LDA run on (001)-oriented HfO2 surface [C2/m], d_slab = 8.1 Å finished: electron affinity (EA) = 4.34 eV; vs expt.: HfO2 (phase not stated): electron affinity = 2.5 eV
r²SCAN run on Mn5B2Ge [Fmmm], S substituting for B, 1 in 8 (remark: doubtful: the cells may be in different spin or electronic states, so their differences needn't come from the stated change) finished: degree of spin polarisation around E_F = 11.23 %, net magnetic moment of the simulation cell (spin only) = 46.34 Bohr magnetons
vdW-DF-C09 run on ScTi3Fe8 [R3m], Cr substituting for Fe (site 1 of 4), 1 in 24 (remark: doubtful) finished: mean density of states in a window of roughly ±0.4 eV centred on E_F = 0.993 states/eV per atom, degree of spin polarisation around E_F = -4.78 %, net magnetic moment of the simulation cell (spin only) = 33 Bohr magnetons, maximum local spin moment = 1.878 Bohr magnetons
GGA-PBEsol run on As2BiLa4Se [P2/m], neutral As on the Se site (AsSe), supercell of 32 atoms finished: mean density of states in a window of roughly ±0.4 eV centred on E_F = 0.290 states/eV per atom
SOGGA run on IO6PbSc [P312], neutral interstitial F (F(i)), supercell size: 27 atoms, reference: pure elements (remark: doubtful: it includes the strain energy of another functional's geometry) finished: ΔE_f = -1.00 eV
HSE run on cubic double perovskite Ba2CaO6Re finished: mean density of states in a window of roughly ±0.4 eV centred on E_F = 0.428 states/eV per atom
SevenNet-0 (machine-learned potential) run on AlGaTi12Zn2 [Fm-3] finished: volume per atom = 16.3 Å^3/atom
GGA-PBEsol run on In7La4Li2MgPt2 [P1] (remark: doubtful: the cell and its end members may not have kept one structure) finished: ΔH_mix relative to Mg4La2PtLi (Amm2) and In4La2PtLi (Amm2) = -11.01 meV atom⁻¹
r²SCAN+D3(BJ) run on Lu3O12Sb3Te [P1] finished: CBM effective mass = 1.21 m_0
rVV10 run on Al2Se3 [P3m1], neutral Al self-interstitial (Al(i)), supercell of 45 atoms, under selenium-rich conditions finished: ΔE_f = 3.88 eV
HSE run on L12 Ni3Sn [Pm-3m], vanadium on the Ni site, 1 out of 24 finished: degree of spin polarisation around E_F = 30.97 %, maximum local spin moment = 1.900 Bohr magnetons
mBEEF run on BaSrAl2 [Cmcm] (remark: doubtful: it includes the strain energy of another functional's geometry) finished: heat of formation = -0.28 eV per atom
HSE run on BNi2 [Fm-3m], neutral Ni on the B site (NiB), supercell of 24 atoms, under boron-rich conditions (remark: doubtful: it includes the strain energy of another functional's geometry) finished: ΔE_f = 3.66 eV
HSE run on TaPd3 [P21/m], Ni substituting for Pd (site 4 of 4), 1 in 24 (remark: doubtful: it includes the strain energy of another functional's geometry) finished: energy of substitution = 0.65 eV
vdW-DF-C09 run on (100)-oriented CaHgP2Sr surface [Cmc21], d_slab = 8.5 Å finished: electron affinity (EA) = 2.89 eV
r²SCAN run on Ge2LaNi [Cmcm] finished: mean density of states in a window of roughly ±0.2 eV centred on E_F = 0.436 states/eV per atom